Computed values

When K2PdSe2 (space group Immm) is calculated with r2SCAN+rVV10, the lattice vibrational free energy at 50 K is 23 meV per atom, the lattice vibrational free energy at 100 K is 18 meV per atom, the lattice vibrational free energy at 200 K is -6 meV per atom, the lattice vibrational free energy at 298 K is -42 meV per atom, the lattice vibrational free energy at 600 K is -195 meV per atom and the lattice vibrational free energy at 1000 K is -458 meV per atom.